Simulation summary

gamma-gallium selenide (R3m), Vac(Se)× (site 1 of 2), -1.5% biaxial (0001) strain, 28-atom supercell, Se-rich conditions by PBE+D3(BJ) => formation energy 2.5 eV
Ba2LaCu2TaO8 (P4/mmm), neutral Ba vacancy, 28-atom cell, from the pure elements by PET-OMat-S (machine-learned potential) => formation energy 7.1 eV
SrBaRhO4 (I4mm) by PBEsol => volume 14 Å³ per atom
CuSb2GaSe5 (P3m1), sheet, 1 layer by PBE+D3(BJ) (remark: doubtful) => work function 4.5 eV
C2 Si1 W1 (R3m), (11-20) facet, film 4.6 angstroms in thickness by PBEsol => density of states within about 0.2 eV of the Fermi level 0.440 states/eV per atom
Co1 Mg2 (P6222) by PBEsol => formation energy 0.1 eV per atom
chalcopyrite-type zinc tin antimonide by PBE => lattice constant a 6.385 Å, lattice constant c 12.84 Å, density 5.427 g/cm³, mean distance to the nearest neighbour 2.725 Å, shortest distance between two atoms 2.677 Å; vs experimental value: a = 6.273, c = 12.546 Å (chalcopyrite, 298 K), density 5.752 g/cm³ (chalcopyrite, X-ray)
FeB-type TiSi (Pnma), Bi substituting for Si, 1 in 16 by MACE-MPA-0 (machine-learned potential) => substitution energy 2.9 eV
C54 TiGe2 (Fddd), (010) surface, 4.3 Å film by optB88-vdW => density of states within about 0.2 eV of the Fermi level 0.707 states/eV per atom
MnFe5Se6 (P-3m1) by HSE06 => largest spin moment on one atom 4.117 μB
N3 Ta2 V1 (P-6) by r²SCAN (remark: doubtful) => density of states within about 0.4 eV of the Fermi level 0.276 states/eV per atom
karrooite (magnesium dititanate), (0 0 1) facet, film 5.0 angstroms in thickness by PBE => ionization energy 6.0 eV